Computed values

When a phosphorus-for-silicon substitution (P_{Si}) in zinc-blende SiGe (an ordered alloy, in its lowest form at each charge) is calculated with HSE06 (remark: the same atoms are lower as another defect; not checked against measurements), the isotropic principal value of the elastic dipole (positive if it expands the crystal) (charge +1, Fermi level at the valence band top) is -0.5 eV. We ran r²SCAN on substitutional cobalt (Co_{W}) in wolfram (W) (remark: the same calculation in PBEsol missed its lab check) and found that its isotropic principal value of the elastic dipole (positive if it expands the crystal) is -6.8 eV. We ran HSE06 on an arsenic vacancy (V_{As}) in aluminium arsenide (AlAs) (in its lowest form at each charge) (remark: not checked against measurements) and found that its isotropic principal value of the elastic dipole (positive if it expands the crystal) (charge +3, Fermi level at the valence band top) is 9.3 eV. When substitutional cadmium (Cd_{C}) in diamond (carbon) (in its lowest form at each charge) is calculated with DD-r2SCAN, the isotropic principal value of the elastic dipole (positive if it expands the crystal) (charge +1, Fermi level at the valence band top) is 43.5 eV.